{"formula": "tetragonal Li2TiHf", "sg": "P4mm", "xc": "DFT (r2SCAN)", "resistivity from phonons at 300 K (in the basal plane) [μΩ cm]": 38.76, "resistivity from phonons at 300 K (along c) [μΩ cm]": 37.13, "electron-phonon coupling constant λ": 0.440, "electrons' mean free path at 300 K [nm]": 5.381}
{"formula": "tetragonal IrTiCa", "sg": "P4/nmm", "xc": "rev-vdW-DF2", "remark": "doubtful: it includes the strain energy of another functional's geometry", "formation energy [eV/atom]": -0.55}
{"formula": "ReB2-type RuB2", "sg": "P6_3/mmc", "case": "+2% uniaxial strain along [0001]", "xc": "PET-OMAD-S (machine-learned potential)", "remark": "without LO-TO splitting", "highest zone-center phonon frequency [cm-1]": 717}
{"formula": "trigonal FeBaSO6", "sg": "P312", "xc": "DFT (r2SCAN)", "remark": "doubtful", "hole mass (harmonic mean over directions) [m_e]": 3.051}
{"formula": "Si4As7N", "sg": "R3", "xc": "PET-OMat-S (machine-learned potential)", "volume [Å³/atom]": 17.6}
{"formula": "trigonal Pb2Cd2STe3", "sg": "P3m1", "xc": "AM05", "remark": "doubtful", "hole mass (harmonic mean over directions) [m_e]": 0.586}
{"formula": "Sr2ZrAlO6", "sg": "Fm-3m", "case": "on the lattice of Sr2TiAlO6", "xc": "OFR2", "density of states within about 0.2 eV of the Fermi level [states/eV per atom]": 0.431}
{"formula": "trigonal Sn3Se4Te2", "sg": "P-3m1", "case": "-0.8% uniaxial strain along [11-20]", "xc": "r2SCAN+D3(BJ)", "density of states within about 0.2 eV of the Fermi level [states/eV per atom]": 0.159, "energy relative to the unstrained cell [meV/atom]": 0.359, "uniaxial stress, positive in tension [GPa]": -0.534}
{"formula": "cubic AgBa2As", "sg": "Fm-3m", "xc": "PBEsol+D3", "volume [Å³/atom]": 30.1}
{"formula": "orthorhombic PdBaAs2", "sg": "Cmcm", "xc": "DFT (r2SCAN)", "computed band gap [eV]": 0.00}
{"formula": "rhombohedral IrLa2Ca", "sg": "R3m", "xc": "hybrid DFT (HSE06)", "lowest optical phonon at the zone centre (negative if imaginary) [cm⁻¹]": 49.26}
{"formula": "orthorhombic Cu2Ca3", "sg": "Immm", "xc": "AM05", "density of states within about 0.2 eV of the Fermi level [states/eV per atom]": 0.766}